Simulation summary

- Mo segregated at the Σ3 (112)[1-10] symmetric tilt grain boundary in fcc Ir, most favorable segregation site, 1 solute per 0.72 nm²: r²SCAN solute-to-nearest-Ir distance for the Mo solute 2.65 Å, Mo solute charge from Bader analysis 1.21 e, Voronoi volume V$_V$ of solute Mo 14.0 Å3